{"compound": "reaction NbI5* + SiCl3* → NbI4* + SiCl3I* on the Si-terminated NbSi2(10-12) surface", "method": "harmonic transition-state theory on r2SCAN+rVV10//rev-vdW-DF2", "remark": "the same calculation in rev-vdW-DF2 missed its lab check on barriers; further bonds break past the saddle", "log10 of the forward rate constant in s⁻¹ at 200 °C, per site at unit coverages": 8.0, "log10 of the forward rate constant in s⁻¹ at 300 °C, per site at unit coverages": 8.7, "log10 of the forward rate constant in s⁻¹ at 400 °C, per site at unit coverages": 9.3}
{"compound": "short-circuited Mo(110)/Pca2_1-Hf0.5Zr0.5O2(001)/Mo(110) heterostructure", "system": "8 cation planes thick, ordered alloy, bcc Mo strained to fit the film, abrupt single-domain model, polarization counted from cubic fluorite, with 1/2 O removed for each outermost cation at its top interface, polarized toward the top interface", "method": "RPBE on r2SCAN+rVV10 geometries", "remark": "not checked against measurements", "Ez in the film (+z along the out-of-plane polarization) [MV/cm]": -3.2}
{"compound": "gas-phase reaction Ir(acac)(chd) → Ir(acac) + chd", "system": "acac: acetylacetonato, chd: 1,3-cyclohexadiene", "method": "a collision-limit estimate on r2SCAN-D4//PBE0-D3(BJ)", "remark": "not checked against measurements", "log10 of an upper bound on the high-pressure rate constant in s⁻¹ at 200 °C": -25.3, "log10 of an upper bound on the high-pressure rate constant in s⁻¹ at 300 °C": -17.4, "log10 of an upper bound on the high-pressure rate constant in s⁻¹ at 400 °C": -11.8}
{"compound": "amorphous Na2Si2O5 (a-Na2Si2O5)", "method": "PBEsol on r2SCAN+rVV10 cells", "remark": "a learned potential made the glass", "computed Eg (tail states included) [eV]": 3.69}
{"compound": "the reaction MoF6* + SiH3* → MoF5* + SiH3F* on Si-terminated tetragonal MoSi2(112)", "method": "rev-vdW-DF2", "remark": "this method missed its lab check; the saddle is only one stage's, and another may be higher; DFT didn't follow the whole path", "activation energy Ea (reference: reactants adsorbed separately) [eV]": 1.61}
{"compound": "bare (100) face of TiN", "system": "reaction MoCp2H2 → MoH2(C5H5)* + C5H5* (MoCp2H2 = bis(cyclopentadienyl)dihydridomolybdenum) at a full inhibitor layer of acetic acid (bound by AcOH → C2H3O2* + ½ H2; 5.6 per nm²), in-plane cell area 1.78 nm²", "method": "rev-vdW-DF2//r2SCAN+rVV10", "remark": "not checked against measurements; from a constrained structure, not a true saddle", "ΔETS (vs. separated reactants) [eV]": 4.54, "activation energy Ea referenced to the adsorbed state [eV]": 4.96, "increase in TS energy caused by the inhibitor, relative to the uninhibited surface, each at its best site [eV]": 6.21}
{"compound": "a-InGaZnO4 obtained at a quenching rate of 3 K ps⁻¹", "system": "Ga atom (neighbours O at 1.85, 1.87 and 1.87 Å; nearest metal Ga at 3.15 Å; 1.87 Å from the defect) with the most spin in its sphere at an O vacancy (charge +1; the missing O was bonded to 1 In, 1 Ga and 1 Zn; nearest metals Ga at 1.9 Å, In at 2.1 Å, Zn at 2.2 Å, Ga at 3.6 Å and Ga at 3.7 Å)", "method": "HSE06 on r2SCAN geometries", "remark": "a learned potential made the glass; this form is never the stable one in HSE06", "s contribution to the local spin moment in the PAW sphere [electrons]": 0.130, "p-electron spin moment of the atom within its PAW sphere [electrons]": 0.113, "d-orbital spin population in the atom's PAW sphere [electrons]": 0.006}
{"compound": "gaseous VO(NH2)2⁻", "system": "triplet, anion of: diamidooxovanadium", "method": "r2SCAN-D4//ωB97X-D3(BJ)", "remark": "the singlet is spin-contaminated, so the true gap may differ much", "singlet–triplet splitting ΔEST (singlet minus triplet, no ZPE) [eV]": 0.19}
{"compound": "amorphous GaZnO_x (Ga/Zn = 5/1)", "system": "O atom (bonded to 3 Ga; 2.41 Å from the defect) at an O vacancy (charge +2; the missing O was bonded to 2 Ga and 1 Zn; nearest metals Ga at 2.0 Å, Zn at 2.4 Å, Ga at 2.9 Å, Ga at 3.0 Å and Ga at 3.1 Å)", "method": "r2SCAN", "remark": "not checked against measurements; a learned potential made the glass; includes a lasting rearrangement of the glass; without the cell's charged background, about 0.2 eV higher per unit of positive charge; with the core hole its sign may differ", "initial-state oxygen 1s core-electron binding energy minus its mean value in the film without defects [eV]": 0.27, "O 1s BE shift (initial state only, same atom, defective minus pristine) [eV]": 0.13}
{"compound": "a-HfO2 (6.7 OH/nm²)", "system": "reaction C2H5O* + H2O → EtOH + OH* at a full inhibitor layer of ethanol (bound by EtOH + OH* → C2H5O* + H2O; 5.9 per nm²), surface cell area 1.19 nm², p = 10 Pa", "method": "transition-state theory on ωB97M-V//r2SCAN+rVV10", "remark": "r2SCAN+rVV10 missed its lab check on layers' densities and losses; one patch of a glass that a learned potential made; the reference surface relaxed to a lower form", "log10(net TOF / s⁻¹) at 150 °C, without competing reactions": 3.1, "log10(net TOF / s⁻¹) at 250 °C, without competing reactions": 3.8, "log10(net TOF / s⁻¹) at 350 °C, without competing reactions": 3.5, "log10(net TOF / s⁻¹) at 450 °C, without competing reactions": 3.2}
{"compound": "monoclinic ZrO2", "space_group": "P21/c", "system": "S on O's site, on the O site with 3 Zr neighbours at a mean 2.09 Å, net spin 0 μB at charge +6 and 1 μB at charge +5, in a metastable form at charge +5", "method": "DD-r2SCAN", "remark": "it has rearranged away from the named sites; one charge is never the lowest (negative U); an unsure charge correction; from an extrapolated curve; such values missed their lab check", "Franck–Condon shift dFC in charge state +5, from the geometry of charge state +6 [eV]": 0.85, "Huang–Rhys factor in charge state +5, starting from the geometry of charge state +6": 18}
{"compound": "amorphous In-Ga-Zn oxide (In:Ga:Zn = 1:3:2)", "system": "O atom (neighbours Ga at 1.78 Å (which has 3 O), Zn at 1.96 Å (5 O), Zn at 2.03 Å (4 O); 3.0 Å from the defect) at an O vacancy (charge +1; the missing O was bonded to 1 In and 3 Ga; nearest metals Ga at 1.6 Å, Ga at 1.8 Å, Ga at 2.3 Å, In at 2.4 Å and Ga at 3.2 Å)", "method": "LAK on r2SCAN geometries", "remark": "a learned potential made the glass; this form is never the stable one in HSE06", "s contribution to the local spin moment in the PAW sphere [electrons]": 0.004, "p-electron spin moment of the atom within its PAW sphere [electrons]": 0.097}
{"compound": "Ag solute atom in the [001]-tilt Σ5 (210) symmetric grain boundary of bcc Mo", "system": "solute coverage of one atom per 0.89 nm²", "method": "r2SCAN", "remark": "only its sign was checked against measurements", "Rice-Wang change in work of separation per solute atom, solute left in its as-cleaved position (negative if embrittling) [eV]": -0.39, "change in work of separation per unit area (solute left in its as-cleaved position) [J/m²]": -0.07}
{"compound": "aqueous-phase oxidation of SiF3-H at the Si-H bond by the HO2⁻ anion", "system": "stepwise oxidation mechanism, 3 additional explicit waters, etchant concentration 1 mol/L", "method": "ωB97M-V/SMD//B3LYP-D4", "remark": "this method missed its lab check", "ΔEel(separated reactants → reactant complex) [kJ/mol]": -16.0, "electronic energy ΔE of the addition intermediate referenced to the free reactants [kJ/mol]": -120.0, "electronic energy of the exit-channel complex relative to the separated-reactant asymptote [kJ/mol]": -585.1}
{"compound": "cyclo[C(C(CH2)(CH3))CHCHC(CH3)CHCH] adsorbed on Ru(10-15)", "method": "rev-vdW-DF2", "remark": "this method missed its lab check", "ΔE_ads (negative for stable adsorption) [eV]": -4.01, "energy of formation from CH4(g) and H2(g) [eV]": 5.95}
{"compound": "the gas-phase dissociative electron attachment e⁻ + Cu(acac)(OH2) → Cu(OH2) + acac⁻", "system": "acac: acetylacetonato", "method": "PBE0-D3(BJ)//ωB97X-D3(BJ)", "remark": "not checked against measurements", "thermochemical threshold at 0 K [eV]": 1.04}
{"compound": "4H-SiC", "space_group": "P63mc", "system": "Ti on Si's site next to a vacancy of Si, 4H polytype, charge -3, spin 1/2, on the hexagonal site of Si and the quasi-cubic site of Si, about C1 symmetry, nucleus: Si with 4 C at 1.83 to 1.90 Å, 1.83 Å from the atom with the most spin", "method": "PBEsol on HSE06 geometries", "spin density integrated over the atom's Voronoi cell [electrons]": 0.009}
{"compound": "amorphous Al2O3 with 7.2 OH per nm²", "system": "N atom (in C12H31N4W; bonded to C and W; one of 2 alike) of reacted W(NtBu)2(NMe2)2 (turned into C12H31N4W (with H from the slab, on O)), coverage 0.45 per nm²", "method": "PBEsol ΔSCF on r2SCAN+rVV10 geometries", "remark": "not checked against measurements; one small patch, and a learned potential made the glass; the surface is metastable, as it has a lower form; other products may be lower", "core-level N 1s binding-energy shift (relative to N bonded to C and W in gaseous W(NtBu)2(NMe2)2) [eV]": 0.48}
{"compound": "near-interface Si dangling-bond defect (two Ge neighbors, one O neighbor) in HfO2/SiO2/strained Si0.75Ge0.25(001) (lattice-matched in plane to Si)", "system": "0.4 Å into the Si0.75Ge0.25 from interface 4, the lower (001) face of Si0.75Ge0.25 against SiO2, total charge 0, reaction: Si-H + H2O → Si-OH + H2", "method": "HSE06", "remark": "one path at one site in one model; the molecule starts bonded to another atom; the products have a lower arrangement; not checked against measurements", "total-energy change from initial to final state [eV]": 0.99}
{"compound": "a-SiO2 (4.1 OH/nm²)", "system": "reaction O-H* + MoCl5 → O-MoCl4* + HCl at a full inhibitor layer of butanoic acid (bound by nPrCOOH + OH* → C4H7O2* + H2O; 3.4 per nm²), in-plane cell area 1.45 nm²", "method": "rev-vdW-DF2//r2SCAN+rVV10", "remark": "not checked against measurements; one patch of a glass that a learned potential made; the slab has a lower form", "adsorbed-product state energy with respect to the isolated reactants [eV]": 1.34}
{"compound": "Sn_ad on free-standing puckered single-layer SnSe", "method": "HSE06", "remark": "not checked against measurements", "formation energy of the neutral defect relative to α-Sn [eV]": 1.56, "ΔEf, neutral charge state, Sn-rich conditions [eV]": 1.56, "ΔEf, neutral charge state, Se-rich conditions [eV]": 2.35}
{"compound": "H2O adsorbate on the clean (0001) surface of titanium", "system": "molecularly adsorbed at 0.84 per nm²", "method": "vdW-DF2", "remark": "the same calculation in r2SCAN+rVV10 missed its lab check; at best metastable, as a reacted form is lower in r2SCAN+rVV10", "binding energy to the surface (negative if bound) [eV]": -0.76}
{"compound": "conversion of adsorbed NCHO and adsorbed oxygen into adsorbed NCO and adsorbed OH on Cu(111)", "method": "optB88-vdW//rev-vdW-DF2", "remark": "not checked against measurements", "ΔEr (each adsorbed species calculated separately) [eV]": -1.00}
{"compound": "gas-phase reaction Al(MeCp)(CH3)2 → Al(CH3)2 + MeCp", "method": "r2SCAN-D4//PBE0-D3(BJ)", "remark": "not checked against measurements", "ΔHr(T = 298 K) [kJ/mol]": 308.3}
{"compound": "Sn(NH2)3 + H⁻ channel of DEA to gaseous SnH(NH2)3", "method": "r2SCAN-D4//ωB97X-D3(BJ)", "remark": "not checked against measurements", "thermochemical threshold at 0 K [eV]": 2.06}
{"compound": "gaseous MoCpCl(CO)3", "system": "name: tricarbonylchloro(cyclopentadienyl)molybdenum", "method": "ωB97M-V//ωB97X-D3(BJ)", "spin multiplicity of the lowest electronic state": 1}
{"compound": "gaseous BiBr3", "system": "name: bismuth tribromide", "method": "r2SCAN-D4//ωB97X-D3(BJ)", "remark": "not checked against measurements", "VIE [eV]": 9.74, "AIE [eV]": 9.57, "vertical electron affinity [eV]": 1.64, "adiabatic electron affinity (AEA) [eV]": 2.49, "vertical detachment energy (VDE) of the anion [eV]": 3.64}
{"compound": "a-InGaZnO (In:Ga:Zn = 3:1:2)", "system": "O atom (bonded to 1 Ga and 3 Zn at 1.91 to 2.02 Å), pristine, quenched model 1", "method": "HSE06 on r2SCAN geometries", "remark": "such values missed their lab check; a learned potential made the glass", "C_Q(¹⁷O) [MHz]": -2.09}
{"compound": "Si(OH)3-NH2 + H2O reaction in aqueous solution (Si–N cleavage, silicon nitride cluster model)", "system": "1 further explicit water, in pure water, associative path", "method": "PBE0-D3(BJ)/SMD//B3LYP-D4", "remark": "this method missed its lab check", "ΔGRC relative to isolated reactants (T = 25 °C) [kJ/mol]": 6.7, "Gibbs free energy of the first transition state (Si-O bond formation and 2 H transfers) relative to the separated reactants at 25 °C [kJ/mol]": 59.2, "G_rel of the intermediate (adduct, 25 °C, separated reactants as reference) [kJ/mol]": -6.4, "Gibbs free energy of TS2 (Si–N bond cleavage) relative to the separated reactants at 25 °C [kJ/mol]": 3.9, "Gibbs free energy of the product complex relative to the separated reactants at 25 °C [kJ/mol]": -40.2}
{"compound": "gaseous WO2HF", "method": "PBE0-D3(BJ)", "dipole moment of the molecule, μ [D]": 2.04, "highest occupied molecular orbital (HOMO) energy [eV]": -9.70, "computed HOMO-LUMO separation [eV]": 6.64, "zero-point vibrational correction [kJ/mol]": 42.0, "standard-state entropy at 298 K [J/(mol K)]": 309, "calculated harmonic wavenumber of the strongest IR absorption band [cm^-1]": 1034}
{"compound": "orthorhombic Y3Os", "space_group": "Pnma", "system": "r²SCAN meta-GGA geometry, axes labelled b, a, c from longest to shortest", "method": "HSE06", "average Fermi velocity [×10⁵ m/s]": 2.91}
{"compound": "isolated Na atom on a suspended pristine 1H-WSe2 monolayer", "system": "adatom at its adsorption site, supercell with 81 sheet atoms", "method": "HSE06+rVV10 on r2SCAN+rVV10 geometries", "remark": "the spin state depends on the k-mesh", "highest occupied molecular orbital (HOMO) energy with respect to the vacuum on the atom's side of the sheet [eV]": -3.10, "LUMO energy relative to the vacuum level on the atom's side [eV]": -2.83}